Computed values

At the PBE+D3(BJ) level, a neutral Se-on-Pt antisite (next to 3 S and 3 Se) in TiPt2S2Se4 (space group P3m1) (36-atom cell) shows a N(E) within ~0.4 eV of EF of 0.329 states/eV per atom.